Computed values

SnZr2Sr2BaO9 in Cmmm by PW91 (remark: doubtful: it includes the strain energy of another functional's geometry) -> mixing energy relative to Ba3Zr2SnO9 and Sr3Zr2SnO9 in the Cmmm structure 0.930 meV atom⁻¹
Ba2SrZr2SnO9 in Cmmm by TPSS (remark: doubtful: it includes the strain energy of another functional's geometry) -> mixing energy relative to Ba3Zr2SnO9 and Sr3Zr2SnO9 in the Cmmm structure -0.034 meV atom⁻¹